Computed values

According to r²SCAN, Sb located at the Σ5 (001) twist grain boundary of bcc Mo (Mo substitutional site, 0.4 Å off the boundary plane, 1 solute/0.99 nm²) (remark: this method missed its lab check) has an E_seg relative to a substitutional site in bulk Mo (negative if bound) of -0.82 eV.